Calculated properties

Compound & Symmetry & Case & Method & Computed E$_{gap}$ [eV] \\
\hline
zinc-blende SnC & F-43m & - & PBE & 0.63 \\
TlGeI$_{3}$ & R3m & - & HSE06@PBE & 1.30 \\
InYTe$_{2}$Cl$_{2}$ & - & sheet & HSE06@PBE & 2.68 \\
RbCsCl$_{2}$ & P$\bar{3}$m1 & +1% biaxial strain in the (0001) plane & PBE0 & 6.96 \\